Calculated properties

Calculations on interstitial O near the interface of amorphous Al2O3 on amorphous SiO2 (0.3 Å into the amorphous SiO2 from interface 2, bonded to 1 Al + 1 O + 1 Si at charge 0, bonded to 3 Al at charge -2) with r²SCAN (remark: one site in one model; its depth differs with its charge; the same calculation in HSE06 missed its lab check) yield a defect level (0/-2) above EV of a-Al2O3 of 0.98 eV.